Simulation summary

monoclinic Cs2UO2Cl4 (cesium uranyl chloride) (No. 12), +1.5% equibiaxial strain in (001) by r²SCAN => ε(0) 6.2
SrGeCl6 (R-3m) by SOGGA (remark: doubtful: it relaxed to a cell whose proportions differ from the given one's by over 8%) => ε(0) 6.0
anatase titanium dioxide, -1% equibiaxial strain in (001) by PBEsol => ε(0) 41.3 [lab value: unstrained TiO2 (anatase, I41/amd): static permittivity 30]
Ca2MgO3 (P-3m1) by PBEsol => ε(0) 14.5
YTa7O19 (P-6c2) by r²SCAN => ε(0) 38.4
beta-UCdO4, ε_[001] = +0.8%, uniaxial by PBEsol => ε(0) 15.2
trigonal GaAl5P6 (No. 157) by PBEsol => ε(0) 10.9
rhombohedral Tl3AsS3 (No. 160) by PBEsol (remark: doubtful) => ε(0) 25.6
monoclinic SiO2 (silica) (No. 14) by r²SCAN => ε(0) 4.5 [lab value: SiO2 (amorphous): static permittivity 3.9 (298 K)]
orthorhombic Li2SnTe3 (No. 44) by PBEsol (remark: doubtful) => ε(0) 10.9
tetragonal CaAl2S4 (calcium thioaluminate) (No. 97), ε_[100] = -0.8%, uniaxial by PBEsol => ε(0) 12.2
SrIn2S4 (I422) by PBEsol => ε(0) 12.4
CaC2 (I4/mmm), at 8 GPa by PBEsol => ε(0) 8.9
monoclinic H8NC3Cl (No. 14), ε_[010] = -1.2%, uniaxial by r2SCAN+D3(BJ)-ATM => ε(0) 4.0
monoclinic RbLiAg2Se2 (No. 12) by PBEsol => ε(0) 9.0
rhombohedral NaBiS2 (sodium bismuth sulfide) (No. 166), initial symmetry P-3m1 by PBEsol => ε(0) 39.2